SnAgCa (space group #187) by DFT (r2SCAN) → average partial charge on calcium by Bader partitioning 1.39 e, average partial charge on silver by Bader partitioning -0.66 e, average partial charge on tin by Bader partitioning -0.72 e
AuRbSe (space group #63) by r²SCAN+rVV10 → average partial charge on rubidium by Bader partitioning 0.81 e, average partial charge on gold by Bader partitioning -0.17 e, average partial charge on selenium by Bader partitioning -0.64 e
SrGeV2O8 (space group #15) by DFT (r2SCAN) → average partial charge on strontium by Bader partitioning 1.70 e, average partial charge on germanium by Bader partitioning 2.62 e, average partial charge on vanadium by Bader partitioning 2.28 e, average partial charge on oxygen by Bader partitioning -1.11 e
AlPd4Sc5 (space group #123) by DFT (r2SCAN) → average partial charge on scandium by Bader partitioning 1.55 e, average partial charge on palladium by Bader partitioning -1.63 e, average partial charge on aluminum by Bader partitioning -1.21 e